First-principles data

According to LAK ΔSCF on r2SCAN geometries, a Ga atom (with a share of the trapped electrons; neighbours O at 1.96, 1.97, 1.98 and 2.17 Å; nearest metal Ga at 2.52 Å; 1.72 Å from the defect) at an O vacancy (charge 0; the missing O was bonded to 3 Ga; nearest metals Ga at 1.3 Å, Ga at 1.7 Å, Ga at 2.4 Å, Ga at 3.3 Å and Ga at 3.7 Å) in Ga$_{2}$O$_{3}$ with an amorphous structure (remark: not checked against measurements; a learned potential made the glass) has a Ga 2p core-level binding energy shift relative to the Ga average in the defect-free film of -0.37 eV.

At the HSE06 ΔSCF on r2SCAN geometries level, a Ga atom (neighbours O at 1.81, 1.82, 1.83 and 1.93 Å; nearest metal Ga at 3.05 Å; 2.53 Å from the defect) at interstitial H (charge +1; as a hydroxyl; nearest metals Ga at 2.5 Å, In at 2.7 Å, Ga at 2.9 Å, Ga at 3.2 Å and In at 3.2 Å) in amorphous In-Ga oxide (In:Ga = 3:1) (remark: not checked against measurements; a learned potential made the glass; without the cell's charged background, about 0.2 eV higher per unit of positive charge) shows a Ga 2p core-level binding energy shift relative to the Ga average in the defect-free film of 0.23 eV.

At the HSE06 ΔSCF on r2SCAN geometries level, a Ga atom (neighbours O at 1.85, 1.91 and 1.96 Å; H at 1.54 Å; nearest metal Zn at 3.19 Å; 1.54 Å from the defect) at interstitial H (charge -1; as H on metal; nearest metals Ga at 1.5 Å, Ga at 3.6 Å, Ga at 3.6 Å and Zn at 3.9 Å) in amorphous InGaZnO$_{4}$ with a low mass density of 4.75 g cm⁻³ (remark: not checked against measurements; a learned potential made the glass; usually not the lowest form at this charge; without the cell's charged background, about 0.2 eV higher per unit of positive charge) shows a Ga 2p core-level binding energy shift relative to the Ga average in the defect-free film of -0.13 eV.

According to r2SCAN ΔSCF, a Ga atom (with a share of the trapped electrons; neighbours O at 1.87, 1.88 and 1.97 Å; nearest metal Ga at 2.47 Å; 1.71 Å from the defect) at an O vacancy (charge 0; the missing O was bonded to 3 Ga; nearest metals Ga at 1.4 Å, Ga at 1.7 Å, Ga at 2.1 Å, Ga at 3.5 Å and Ga at 3.5 Å) in amorphous In-Ga-Zn oxide (In:Ga:Zn = 1:3:2) (remark: not checked against measurements; a learned potential made the glass) has a Ga 2p core-level binding energy shift relative to the Ga average in the defect-free film of -0.60 eV.

At the LAK ΔSCF on r2SCAN geometries level, a Ga atom (neighbours O at 1.83, 1.86, 1.88 and 1.91 Å; nearest metal Ga at 2.99 Å; 3.99 Å from the defect) at an O vacancy (charge +2; the missing O was bonded to 1 In and 2 Ga; nearest metals Ga at 2.6 Å, In at 2.7 Å, Ga at 3.1 Å, Ga at 3.3 Å and Zn at 3.4 Å) in a-In–Ga–Zn–O with cation ratio In:Ga:Zn = 1:4:1 (remark: not checked against measurements; a learned potential made the glass; includes a lasting rearrangement of the glass; without the cell's charged background, about 0.2 eV higher per unit of positive charge) shows a Ga 2p core-level binding energy shift relative to the Ga average in the defect-free film of 0.39 eV.

According to r2SCAN ΔSCF, a substitutional Nb impurity at the Ga site (Nb$_\text{Ga}$) in GaN (charge +2, atom: Ga with 4 N at 1.92 to 2.03 Å, 3.3 Å from the defect) (remark: such values missed their lab check, which had only other elements) has a ΔE$_{B}$(Ga 2p) relative to the perfect crystal of 0.93 eV, an initial-state Ga 2p binding-energy shift with respect to the pristine crystal of 0.96 eV and a core-hole screening component of the gallium 2p XPS chemical shift vs. the defect-free crystal of -0.03 eV.

According to LAK ΔSCF on r2SCAN geometries, a Ga atom (with a share of the trapped electrons; neighbours O at 1.89, 1.90 and 1.92 Å; nearest metal Ga at 2.50 Å; 1.72 Å from the defect) at an O vacancy (charge 0; the missing O was bonded to 3 Ga; nearest metals Ga at 1.5 Å, Ga at 1.7 Å, Ga at 2.5 Å, In at 3.0 Å and Ga at 3.3 Å) in a-InGaO (In:Ga = 1:1) (remark: not checked against measurements; a learned potential made the glass) has a Ga 2p core-level binding energy shift relative to the Ga average in the defect-free film of -0.47 eV.

According to HSE06 ΔSCF on r2SCAN geometries, a Ga atom (neighbours O at 1.83, 1.93, 2.03 and 2.11 Å; H at 1.62 Å; nearest metal In at 3.10 Å; 1.62 Å from the defect) at an O vacancy holding two H (charge 0; as two H on metals; the missing O was bonded to 3 In and 1 Ga; nearest metals Ga at 1.9 Å, In at 2.2 Å, In at 2.3 Å, In at 2.5 Å and In at 3.4 Å) in a-InGaO (In:Ga = 2:1) (remark: not checked against measurements; a learned potential made the glass) has a Ga 2p core-level binding energy shift relative to the Ga average in the defect-free film of -0.22 eV.

At the HSE06 ΔSCF on r2SCAN geometries level, a Ga atom (with a share of the trapped electrons; neighbours O at 1.86, 1.88 and 1.91 Å; nearest metal Ga at 2.43 Å; 3.22 Å from the defect) at an O vacancy holding one H (charge -1; as H on metal; the missing O was bonded to 3 Ga; nearest metals Ga at 1.9 Å, Ga at 2.0 Å, Ga at 2.6 Å, Ga at 3.2 Å and Ga at 3.4 Å) in a-InGaO (In:Ga = 1:5) (remark: not checked against measurements; a learned potential made the glass; metals trap two of the electrons, and in HSE06 such forms are almost never as stable as charge +1; without the cell's charged background, about 0.2 eV higher per unit of positive charge) shows a Ga 2p core-level binding energy shift relative to the Ga average in the defect-free film of -0.83 eV.

According to HSE06 ΔSCF on r2SCAN geometries, a Ga atom (with a share of the trapped electrons; neighbours O at 1.86, 1.89 and 1.91 Å; nearest metal Ga at 2.50 Å; 1.34 Å from the defect) at an O vacancy (charge 0; the missing O was bonded to 2 Ga and 1 Zn; nearest metals Ga at 1.3 Å, Ga at 1.7 Å, Zn at 2.3 Å, Ga at 3.1 Å and Zn at 3.1 Å) in a-In–Ga–Zn–O with cation ratio In:Ga:Zn = 1:3:6 (remark: not checked against measurements; a learned potential made the glass) has a Ga 2p core-level binding energy shift relative to the Ga average in the defect-free film of -0.37 eV.

At the PBEsol ΔSCF on HSE06 geometries level, a Ga atom (bonded to 4 O at 1.86 to 1.93 Å; 2.0 Å from the defect's centre; 0.9 Å into the amorphous Al2O3 from the interface) at an O vacancy with added 2 H (charge +2; 0.9 Å into the amorphous InGa3Zn2O8 from the interface) in a stack of amorphous Al2O3 on amorphous InGa3Zn2O8 (remark: atoms' shifts narrowly missed their lab check; one small model of the interface; includes a wider rearrangement of the stack; includes this model's interface dipole) shows a Ga 2p chemical shift from the average binding energy in the bulk-like region of the amorphous InGa$_{3}$Zn$_{2}$O$_{8}$ in the absence of the defect of 0.65 eV, a ΔE$_{init}$(Ga 2p) relative to the mean binding energy inside defect-free a-InGa$_{3}$Zn$_{2}$O$_{8}$ of 0.53 eV and a final-state term in ΔE$_{B}$(Ga 2p), taking the interior mean of the defect-free amorphous InGa$_{3}$Zn$_{2}$O$_{8}$ as zero of 0.12 eV.

According to r2SCAN ΔSCF on HSE06 geometries, a Ga atom (bonded to 3 O at 1.75 to 1.83 Å and 1 F at 1.92 Å; bonded to the added F; 1.1 Å into the amorphous InGa3Zn2O8 from the interface) at an O vacancy with added F (charge +1; 0.8 Å into the amorphous InGa3Zn2O8 from the interface) in a stack of amorphous InGa$_{3}$Zn$_{2}$O$_{8}$ capped with amorphous HfO$_{2}$ (remark: atoms' shifts narrowly missed their lab check; one small model of the interface; includes a wider rearrangement of the stack) has a Ga 2p chemical shift from the average binding energy in the bulk-like region of the amorphous InGa$_{3}$Zn$_{2}$O$_{8}$ in the absence of the defect of 0.11 eV.

At the r2SCAN ΔSCF level, a Ga atom (neighbours O at 1.83, 1.86, 1.86 and 1.86 Å; nearest metal Zn at 3.02 Å) in a-In–Ga–Zn–O with cation ratio In:Ga:Zn = 2:1:2 (pristine, quenched model 2) (remark: not checked against measurements; a learned potential made the glass) shows a Ga 2p core-level binding energy shift relative to the Ga average in the defect-free film of -0.01 eV.

At the LAK ΔSCF on r2SCAN geometries level, a Ga atom (neighbours O at 1.88, 1.88, 1.90 and 2.28 Å; H at 1.61 Å; nearest metal Ga at 2.97 Å; 1.61 Å from the defect) at an O vacancy holding one H (charge +1; as H on metal; the missing O was bonded to 3 Ga; nearest metals Ga at 1.8 Å, Ga at 2.2 Å, Ga at 2.4 Å, Ga at 3.3 Å and Ga at 3.5 Å) in amorphous Ga-Zn oxide (Ga:Zn = 5:1) (remark: not checked against measurements; a learned potential made the glass; without the cell's charged background, about 0.2 eV higher per unit of positive charge) shows a Ga 2p core-level binding energy shift relative to the Ga average in the defect-free film of 0.32 eV.

According to HSE06 ΔSCF on r2SCAN geometries, a Ga atom (with a share of the trapped electrons; neighbours O at 1.85, 1.87 and 1.98 Å; nearest metal Ga at 2.60 Å; 1.66 Å from the defect) at an O vacancy (charge 0; the missing O was bonded to 2 Ga and 1 Zn; nearest metals Ga at 1.5 Å, Ga at 1.7 Å, Zn at 2.2 Å, Ga at 3.2 Å and Ga at 3.3 Å) in a-GaZnO (Ga:Zn = 2:1) (remark: not checked against measurements; a learned potential made the glass) has a Ga 2p core-level binding energy shift relative to the Ga average in the defect-free film of -0.39 eV.